Computed values

Au2TeS in Cmc21; DFT-r2SCAN (remark: doubtful: it relaxed to a cell whose proportions differ from the given one's by over 8%); DOS within ~0.2 eV of E$_{F}$ 0.117 states/eV per atom
TiNb$_{2}$Mg$_{2}$ in I4/mmm, tetragonal, in the unit cell of Mg$_{2}$Hf$_{2}$Ti; mBEEF; DOS within ~0.2 eV of E$_{F}$ 1.324 states/eV per atom
La$_{2}$AsTe in P4/mmm, tetragonal; DFT-HSE06; DOS within ~0.2 eV of E$_{F}$ 0.297 states/eV per atom; average Fermi velocity 8.833 10⁵ m/s
Al$_{3}$CuRu$_{2}$ in Cmmm, orthorhombic; mBEEF; DOS within ~0.2 eV of E$_{F}$ 0.304 states/eV per atom
Ge7Sn3 in Imm2; DFT-r2SCAN; DOS within ~0.2 eV of E$_{F}$ 0.036 states/eV per atom
Ti$_{5}$W in R32, rhombohedral, in the unit cell of WAl$_{5}$; DFT-PBEsol; DOS within ~0.2 eV of E$_{F}$ 1.230 states/eV per atom
L12 Pd$_{3}$Ti in Pm$\bar{3}$m, cubic, -3% uniaxial strain parallel to [111]; DFT-r2SCAN (remark: doubtful: the average over energy may be far from the value at the Fermi level itself, and can even change the other way); DOS within ~0.2 eV of E$_{F}$ 0.504 states/eV per atom; average Fermi velocity 2.323 10⁵ m/s
RuNb$_{2}$ in P$\bar{3}$m1, trigonal; r2SCAN+D3(BJ); DOS within ~0.2 eV of E$_{F}$ 0.431 states/eV per atom
Al$_{4}$PtSi in R$\bar{3}$m, rhombohedral; DFT-r2SCAN; DOS within ~0.2 eV of E$_{F}$ 0.283 states/eV per atom; intraband plasma frequency ω$_{p}$ (isotropic average) 5.935 eV; Drude ħω_p (ab-plane component) 6.693 eV; bare c-axis plasma frequency ω$_{p}$,c 4.007 eV; product of resistivity and electron mean free path, averaged over directions 13.26 10⁻¹⁶ Ω m²; ρλ figure of merit for basal-plane transport 10.69 10⁻¹⁶ Ω m²
NiWTi$_{2}$ in Fm$\bar{3}$m, cubic, +0.5% uniaxial strain parallel to [001]; LDA (VWN); DOS within ~0.2 eV of E$_{F}$ 0.516 states/eV per atom; average Fermi velocity 3.049 10⁵ m/s
nickel disulphide in P$\bar{3}$m1, trigonal; rSCAN; DOS within ~0.2 eV of E$_{F}$ 0.400 states/eV per atom; average Fermi velocity 4.028 10⁵ m/s
SnScY in P4/nmm, tetragonal; DFT-r2SCAN; DOS within ~0.2 eV of E$_{F}$ 0.727 states/eV per atom; intraband plasma frequency ω$_{p}$ (isotropic average) 2.239 eV; Drude ħω_p (ab-plane component) 2.304 eV; bare c-axis plasma frequency ω$_{p}$,c 2.103 eV; product of resistivity and electron mean free path, averaged over directions 30.12 10⁻¹⁶ Ω m²; ρλ figure of merit for basal-plane transport 28.64 10⁻¹⁶ Ω m²